formula	case	method	remark	isotropic ¹⁷O hyperfine coupling a [MHz]	axial ¹⁷O hyperfine coupling b (A∥ = a + 2b) [MHz]
α-quartz SiO2	interstitial O next to Sn replacing Si, charge +2, spin 1, about C1 symmetry, nucleus: O with 1 O at 1.22 Å, part of the defect and with the most spin	r2SCAN on HSE06 geometries	in a test radical the isotropic part was over 25% off the all-electron value	-60.6	54.4